With DFT (r2SCAN), we obtain for Cu2 S1 in C2/c a theoretical density of 5.43 g/cc, a ΔE vs. competing phases of 34 meV/atom and an atomization energy per atom of 3.77 eV/atom. In experiments on Cu2 S1 (chalcocite, monoclinic, P21/c), the density is 5.6 g/cm³. In experiments on Cu2 S1 (phase not stated), the cohesive energy is 3.55 eV per atom (heats of formation).
Calculations on F1 O2 Pa1 in Fm-3m with DFT (r2SCAN) yield a theoretical density of 11.40 g/cc and an atomization energy per atom of 6.96 eV/atom.
Calculations on Bi2Se3 in Fddd with r²SCAN+rVV10 yield a theoretical density of 7.08 g/cc, a ΔE vs. competing phases of 26 meV/atom and an atomization energy per atom of 3.05 eV/atom. Experimentally, Bi2Se3 (R-3m) has a density of 7500 kg/m³ and a cohesive energy of 2.62 eV per atom (heats of formation).
Calculations on Cs2Ba3GeCl4 in Cmmm with HSEsol yield a theoretical density of 4.70 g/cc and a ΔE vs. competing phases of 134 meV/atom.
Calculations on Bi1 Rh1 Sm1 in Pnma with DFT (r2SCAN) yield a theoretical density of 11.05 g/cc, a ΔE vs. competing phases of 5 meV/atom and an electronic DOS g(EF) of 0.55 per eV per atom.
Calculations on Mn2CoSb in Imm2 with DFT (r2SCAN) yield a theoretical density of 7.96 g/cc, an atomization energy per atom of 3.43 eV/atom and an electronic DOS g(EF) of 0.57 per eV per atom.
With DFT (PBE), we obtain for F1 N1 Sn2 Sr6 in Fm-3m a theoretical density of 4.57 g/cc, a ΔE vs. competing phases of -50 meV/atom, an atomization energy per atom of 3.41 eV/atom and an electronic DOS g(EF) of 0.01 per eV per atom.
With DFT (r2SCAN), we obtain for As3 Cr1 Cs3 Mn2 in Cmme a theoretical density of 4.90 g/cc, an atomization energy per atom of 2.85 eV/atom and an electronic DOS g(EF) of 0.106 per eV per atom.
With DFT (PBE), we obtain for Cs1 H2 Li1 in P4/nmm a theoretical density of 3.11 g/cc, a ΔE vs. competing phases of 52 meV/atom and an atomization energy per atom of 1.95 eV/atom.
Calculations on BaMnO2 in P3121 with DFT (r2SCAN) yield a theoretical density of 5.51 g/cc, a ΔE vs. competing phases of -15 meV/atom and an atomization energy per atom of 5.16 eV/atom.
Calculations on K3 Se4 V1 in Pnma with r²SCAN+rVV10 yield a theoretical density of 3.34 g/cc, a ΔE vs. competing phases of -60 meV/atom and an atomization energy per atom of 3.57 eV/atom.
Calculations on RbKIF2 in I4/mmm with DFT (r2SCAN) yield a theoretical density of 3.75 g/cc, a ΔE vs. competing phases of 37 meV/atom and an atomization energy per atom of 3.22 eV/atom.
Calculations on Gd3HgN in Pm-3m with DFT (r2SCAN) yield a theoretical density of 9.98 g/cc, an atomization energy per atom of 4.42 eV/atom and an electronic DOS g(EF) of 0.474 per eV per atom.
With DFT (r2SCAN), we obtain for KNaEuTaO5 in P4/nmm a theoretical density of 5.95 g/cc and an atomization energy per atom of 5.74 eV/atom.
Calculations on Bi1 O5 Pb3 Tl1 in P4/nmm with r²SCAN+rVV10 yield a theoretical density of 9.34 g/cc, a ΔE vs. competing phases of 37 meV/atom and an atomization energy per atom of 4.02 eV/atom.
With DFT (r2SCAN), we obtain for B2 Co1 Mg1 Ni2 in P6222 a theoretical density of 6.31 g/cc, a ΔE vs. competing phases of 12 meV/atom, an atomization energy per atom of 5.00 eV/atom and an electronic DOS g(EF) of 0.18 per eV per atom.
Calculations on Ce2 Rh3 Si1 in R-3m with DFT (r2SCAN) yield a theoretical density of 9.76 g/cc, a ΔE vs. competing phases of 0 meV/atom, an atomization energy per atom of 5.80 eV/atom and an electronic DOS g(EF) of 0.78 per eV per atom.
With r²SCAN+U, we obtain for AlV(BO3)2 in R-3 a theoretical density of 3.84 g/cc and a ΔE vs. competing phases of 0 meV/atom.
With DFT (r2SCAN), we obtain for Cu2 O4 Sr1 in Fmmm a theoretical density of 4.75 g/cc, a ΔE vs. competing phases of 24 meV/atom and an atomization energy per atom of 4.44 eV/atom.
Calculations on F2 Fe1 in I-42d with r²SCAN+U yield a theoretical density of 2.03 g/cc and a ΔE vs. competing phases of 278 meV/atom. In the lab, F2 Fe1 (rutile, P42/mnm) shows a density of 4.28 g/cm³.
With DFT (r2SCAN), we obtain for In8 Nb1 S1 in P-3m1 a theoretical density of 7.02 g/cc, an atomization energy per atom of 3.02 eV/atom and an electronic DOS g(EF) of 0.447 per eV per atom.
Calculations on GdPd2Ga in Pnma with DFT (r2SCAN) yield a theoretical density of 9.88 g/cc, a ΔE vs. competing phases of -19 meV/atom, an atomization energy per atom of 4.65 eV/atom and an electronic DOS g(EF) of 0.52 per eV per atom.
With DFT (PBE), we obtain for Ga2 I1 La2 in P63/mmc a theoretical density of 6.32 g/cc, a ΔE vs. competing phases of -16 meV/atom, an atomization energy per atom of 3.94 eV/atom and an electronic DOS g(EF) of 0.43 per eV per atom.
With r²SCAN+rVV10, we obtain for Cs1 F6 Hg1 Sc1 in Pmmm a theoretical density of 4.75 g/cc, a ΔE vs. competing phases of 116 meV/atom and an atomization energy per atom of 4.30 eV/atom.